DFT results

## orthorhombic calcium zirconium oxide (Ca₃Zr₂O₇) (Cmcm), (110) face, top layer Ca, then ZrO₄
r²SCAN results
outer atoms move out from slab middle (Ca): -0.29 Å

## cubic lead fluoride (PbF₂) (Fm3̄m), (331) face, top layer F, then Pb
r²SCAN results
surface energy: 0.28 J/m2